First-principles data

Formula & Symmetry & System & Theory & Remark & Formation energy per atom [eV atom⁻¹] & experiment \\
\hline
Ta4Ga3Al & Pmm2 & - & HSE06 & - & -0.3 & - \\
tetragonal YFe2Al2 & I4/mmm & FM & AM05 & doubtful: it includes the strain energy of another functional's geometry & -0.2 & - \\
orthorhombic TaNb2WSe8 & Imm2 & - & r2SCAN+rVV10 & - & -0.9 & - \\
orthorhombic Pb2Cd2SeTe3 & Pmm2 & - & revTPSS & doubtful: it includes the strain energy of another functional's geometry & -0.4 & - \\
trigonal Sr3Mg2Li2As4 & P-3m1 & - & BEEF-vdW & - & -1.0 & - \\
rhombohedral MnCr2GeS6 & R3 & ordering with R3 symmetry, 38% of pairs unlike & PBEsol & - & -0.6 & - \\
orthorhombic Ba4TeSI2 & Imma & - & MACE-MPA-0 (machine-learned potential) & - & -1.7 & - \\
tetragonal RbNa2TcO4 & I-4 & - & r²SCAN & doubtful: two programs disagree under PBEsol & -1.7 & - \\
FeNiSe & P-3m1 & - & r2SCAN+rVV10 & doubtful & -0.2 & - \\
Mg2SiO4 & C2/m & - & TPSS & - & -2.7 & Mg2SiO4 (Pnma): formation enthalpy -2174 kJ/mol (298 K) \\
trigonal Nb2TiSiC4 & P3m1 & - & MACE-MPA-0 (machine-learned potential) & - & 0.0 & - \\
cubic ScIr2In & Fm-3m & - & PET-OMat-S (machine-learned potential) & - & -0.6 & - \\
tetragonal Rb2In2PbSn & P4mm & - & PBEsol+D3 & doubtful: it includes the strain energy of another functional's geometry & -0.2 & - \\
Sb2S2Se & R-3m & - & r2SCAN+D4 & - & -0.3 & - \\
Al2SSe2 & I41md & - & SevenNet-0 (machine-learned potential) & - & -0.9 & - \\
tetragonal Hf3ZrFe4 & P4/mmm & - & r²SCAN & - & -0.1 & - \\
orthorhombic Mg2Hg2S3Se & Cmm2 & - & GAM & - & -0.5 & - \\
tetragonal Sc5Ag4Cd & P4/mmm & - & PET-OMat-S (machine-learned potential) & - & -0.3 & - \\
cubic BePb3S4 & P-43m & - & PBEsol & - & -0.4 & - \\
Ca4Ir2Pt2AlGa & C2 & - & PBEsol & - & -0.7 & - \\
trigonal AcFeO6Br & P312 & - & rSCAN & doubtful: it includes the strain energy of another functional's geometry & -1.4 & - \\
tetragonal CsK2MnO4 & I-42m & - & r²SCAN & - & -1.9 & - \\
Mn2Ni2Al7 & C2/m & - & PET-OMat-S (machine-learned potential) & - & -0.4 & - \\
MgAlInS2Te2 & C2 & - & LDA & doubtful: it includes the strain energy of another functional's geometry & -0.8 & - \\
wolframite NiWO4 & - & - & PBEsol & not the ground state & -1.7 & formation enthalpy -1128.4 kJ/mol, or -1.9492 eV/atom (298 K) \\
tetragonal Pb2OF2 & P42/nmc & - & r²SCAN & - & -2.1 & - \\
orthorhombic NbIrSi & Pnma & - & r²SCAN & - & -0.9 & - \\
orthorhombic Cu3In2Sn & Amm2 & - & BEEF-vdW & doubtful: it includes the strain energy of another functional's geometry & 0.2 & - \\
orthorhombic La2Pt3Cd3 & Amm2 & - & MACE-MPA-0 (machine-learned potential) & - & -0.6 & - \\
trigonal Hf2ZrS3Te3 & P3m1 & - & HSE06 & doubtful: it includes the strain energy of another functional's geometry & -1.3 & - \\
cubic ZrPdAuIn & F-43m & - & HSE06 & - & -0.7 & - \\
monoclinic W4S6TeSe & Pm & - & LDA & doubtful: it includes the strain energy of another functional's geometry & -0.8 & - \\